Calculated properties

When the model's only O atom bonded to one Hf and one Zr in the amorphous Hf0.5Zr0.5O2 in a stack of bilayer of a-Hf0.5Zr0.5O2 on top of a-SiO2 is calculated with PBEsol on HSE06 geometries (remark: atoms' shifts narrowly missed their lab check; one small model of the interface), the O 1s initial-state CLS with respect to the average line position in the a-Hf0.5Zr0.5O2 interior is -0.57 eV.

When a gain peak (mostly the O-H stretch of hydrogen-bonded OH bonded to Si; the higher in wavenumber of 2 such) in the infrared difference spectrum (after less before, reacting groups only, field normal to the surface, 20 cm-1 line width) of the step Hf-O-H* + SiCl4 → Hf-O-SiCl3* + HCl (earlier: HfCl4 binds at O-H and loses Cl as HCl, then H2O replaces the grafted group's Cl with OH, releasing HCl (three times)) on α-cristobalite SiO2(101) with 4.9 single silanols per nm² (1.6 nm² cell) is calculated with r²SCAN+rVV10 (remark: such values missed their lab check in r2SCAN+rVV10; the product may have lower forms), the harmonic frequency is 3481 1/cm.

We ran r²SCAN-D4//PBE0-D3(BJ) on the gas-phase reaction MgH2 + H2O → MgH(OH) + H2 (remark: not checked against measurements; the reactants first form a complex; the barrier from the reactants' complex may be much higher) and found that its Δ‡H (one step, 298 K, from separated reactants) is -58.5 kJ mol⁻¹.

We ran r²SCAN ΔSCF on r²SCAN+rVV10 geometries on a surface Ge atom (bonded to 3 Ge, and to Cl of the adsorbate; 0.5 Å below the adsorbate-free surface's top heavy atom) beside reacted HCl (split into Cl (on Ge) and H (on Ge)) on bare Ge(100), with buckled dimers (p(2×2)) (coverage 0.78 per nm²) (remark: a 3p hole stands in for the 3d one; other products may be lower) and found that its Ge 3d5/2 XPS binding energy referred to the vacuum level of the surface before adsorption and calibrated to a single measured peak is 34.24 eV, its Ge 3d5/2 binding energy shift relative to the substrate peak is 0.44 eV, its Ge 3d5/2 initial-state shift vs. the substrate line is 0.25 eV and its Ge 3d5/2 XPS shift due to final-state effects, measured from the substrate's own peak is 0.19 eV.